Calculated properties

crystal, space group, system, method, phonon frequency below which 50% of the heat is carried [1/cm], phonon frequency below which 90% of the heat is carried [1/cm]
Ni2PdO4, "Cmmm, orthorhombic", T = 300 K, r2SCAN+U, 84, 234
ordered Mg0.125Zn0.875Se, "F-43m, cubic", T = 300 K, r2SCAN, 42, 88
TiAuIn, "F-43m, cubic", T = 300 K, r2SCAN, 40, 95
Y2O2(CN2), P63/mmc, at 300 K, r2SCAN, 97, 193
vanadium(III) oxyfluoride, "P21, monoclinic", T = 300 K, r2SCAN+U, 101, 208
Ca3Ta2O8, "Cmce, orthorhombic", T = 300 K, r2SCAN, 47, 154
La2ZnS4, Pnma, at 600 K, r2SCAN+rVV10, 31, 102
Zn3CoFe8O16, P-4m2, at 300 K, r2SCAN+U, 64, 122
BaSrSi, "Pnma, orthorhombic", T = 300 K, r2SCAN, 33, 113
D0a Cu3Al, -, T = 600 K, r2SCAN, 84, 142
CaMn2SnO6, "R3, rhombohedral", T = 300 K, r2SCAN+U, 68, 164
K2PtS2, "Immm, orthorhombic", T = 300 K, r2SCAN, 61, 130